compound & space group & case & method & remark & result \\
\hline
CoAl & Pm-3m & in tension along [111], other stresses relaxed & r²SCAN & run without spin, though a magnetic state lies lower at the highest stress & volume strain εV in tension at ε = 15% 9.0 %; volume strain εV in tension at ε = 17.5% 10.4 %; volume strain εV in tension at ε = 20% 11.7 %; volume strain εV in tension at ε = 22.5% 13.0 %; volume strain εV in tension at ε = 25% 14.2 %; volume strain εV in tension at ε = 27.5% 15.5 % \\
RuAl & Pm-3m, no. 221 & constant hydrostatic P = 8 GPa, tension ∥ [111], other σij relaxed, σ and ε referenced to the state under P alone & r²SCAN & run without spin, though a magnetic state lies lower at the highest stress; past the first instability in r2SCAN & volume strain εV in tension at ε = 15% 6.5 %; volume strain εV in tension at ε = 17.5% 7.4 %; volume strain εV in tension at ε = 20% 8.2 %; volume strain εV in tension at ε = 22.5% 8.9 %; volume strain εV in tension at ε = 25% 9.8 %; volume strain εV in tension at ε = 27.5% 10.6 % \\
C & Fd-3m, no. 227 & (111)[11-2] shear at a constant hydrostatic pressure of 4 GPa, other stress components relaxed, stress and strain relative to the hydrostatic state & r²SCAN & - & change in volume when sheared to 1.4% strain 0.0 %; change in volume when sheared to 3.5% strain 0.0 %; change in volume when sheared to 7% strain 0.1 %; change in volume when sheared to 10.5% strain 0.3 %; change in volume when sheared to 14% strain 0.5 %; change in volume when sheared to 17.5% strain 0.7 % \\
Ge & Fd-3m, no. 227 & (111)[11-2] shear superimposed on a constant hydrostatic tensile stress of 2 GPa, other stress components relaxed, stress and strain relative to the hydrostatic state & r²SCAN & - & change in volume when sheared to 21% strain -0.4 %; change in volume when sheared to 24.5% strain -0.7 %; change in volume when sheared to 28% strain -1.2 %; change in volume when sheared to 31.5% strain -1.9 %; change in volume when sheared to 35% strain -2.4 %; change in volume when sheared to 38.5% strain -3.0 % \\
Si & Fd-3m & ordered alloy with B on 1 of 8 Si sites, neutral Si7B cell of symmetry P-43m, in shear on (111) along [11-2], other stresses relaxed & r²SCAN & - & change in volume when sheared to 38.5% strain -3.3 % \\
AlN & P63mc & ordered alloy with Sc on 1 of 4 Al sites, wurtzite structure, neutral Al3ScN4 cell of symmetry P3m1, Sc fills whole (0001) planes, in tension along [0001], other stresses relaxed & r²SCAN & - & volume strain εV in tension at ε = 15% 10.5 %; volume strain εV in tension at ε = 16.5% 12.0 %; volume strain εV in tension at ε = 17.5% 12.9 %; volume strain εV in tension at ε = 18.8% 14.3 %; volume strain εV in tension at ε = 20% 16.1 % \\
TaN & Fm-3m, no. 225 & under uniaxial tension along [110], all other stress components relaxed & r²SCAN & in r2SCAN the structure is unstable, or nearly so, even before it's strained & volume strain εV in tension at ε = 7.5% 1.1 % \\
W & Im-3m, no. 229 & under uniaxial tension along [221], all other stress components relaxed & r²SCAN & - & volume strain εV in tension at ε = 1% 0.4 %; volume strain εV in tension at ε = 2.5% 1.1 %; volume strain εV in tension at ε = 5% 2.1 %; volume strain εV in tension at ε = 7.5% 3.2 %; volume strain εV in tension at ε = 10% 4.2 %; volume strain εV in tension at ε = 12.5% 5.3 % \\
Ta & Im-3m & in tension along [221], other stresses relaxed & r²SCAN & - & volume strain εV in tension at ε = 15% 4.6 %; volume strain εV in tension at ε = 17.5% 5.7 %; volume strain εV in tension at ε = 20% 6.8 % \\
Ir & Fm-3m & in tension along [111], other stresses relaxed & r²SCAN & past the first instability in r2SCAN & volume strain εV in tension at ε = 10% 6.7 %; volume strain εV in tension at ε = 12.5% 8.4 %; volume strain εV in tension at ε = 15% 10.0 %; volume strain εV in tension at ε = 17.5% 11.7 %; volume strain εV in tension at ε = 20% 13.4 %; volume strain εV in tension at ε = 22.5% 15.0 % \\
Pt & Fm-3m, no. 225 & under (001)[110] shear, all other stress components relaxed & r²SCAN & a lower, probably false magnetic state was set aside; past the first instability in r2SCAN & change in volume when sheared to 17.5% strain 2.0 % \\
CoSi2 & Fm-3m, no. 225 & CaF2-type, (100) biaxial tension, equal in-plane strains, zero out-of-plane normal stress & r²SCAN & past the first instability in r2SCAN & volumetric strain under a biaxial strain of 14% 18.0 %; volumetric strain under a biaxial strain of 16% 21.3 %; volumetric strain under a biaxial strain of 18% 24.8 %; volumetric strain under a biaxial strain of 20% 28.3 %; volumetric strain under a biaxial strain of 22% 32.1 %; volumetric strain under a biaxial strain of 24% 35.8 % \\
GaAs & F-43m, no. 216 & under uniaxial compression along [111], all other stress components relaxed & r²SCAN & - & volumetric strain (expansion positive) under 12% compressive strain -6.8 %; volumetric strain (expansion positive) under 14% compressive strain -7.5 %; volumetric strain (expansion positive) under 16% compressive strain -8.5 %; volumetric strain (expansion positive) under 18% compressive strain -9.2 % \\
GaN & P63mc, no. 186 & wurtzite-type, uniaxial tension along [2-1-10] superimposed on a constant 4 GPa hydrostatic pressure, other stresses relaxed, stress and strain excluding the hydrostatic preload & r²SCAN & - & volume strain εV in tension at ε = 15% 5.3 %; volume strain εV in tension at ε = 17.5% 5.7 %; volume strain εV in tension at ε = 20% 5.9 %; volume strain εV in tension at ε = 22.5% 5.5 %; volume strain εV in tension at ε = 23.8% 5.2 %; volume strain εV in tension at ε = 25% 4.6 % \\
NiSi & Pnma, no. 62 & MnP prototype, b < a < c setting, pure shear stress on (101) along [010], other strains free to relax & r²SCAN & past the peak, where the crystal may have given way & change in volume when sheared to 11.8% strain 1.6 % \\
TiN & Fm-3m, no. 225 & under uniaxial tension along [111], all other stress components relaxed & r²SCAN & past the first instability in r2SCAN & volume strain εV in tension at ε = 47.5% 34.5 % \\